Computed values

TaTi2IrO8 in Pmmm / LDA / calculated band gap 0.0 eV